Simulation summary

When Co4Hf3Ga (space group Im-3m) is calculated with DFT-PBEsol, the excess enthalpy over a mechanical mixture of Pm-3m CoGa and Pm-3m CoHf is -7.979 meV/atom, the Voigt-Reuss-Hill Poisson ratio ν_VRH is 0.345, the aggregate compressional wave velocity VP is 4.523 km s⁻¹, the shear sound speed (polycrystalline) is 2.198 km s⁻¹ and the θD from elastic constants is 303.7 K.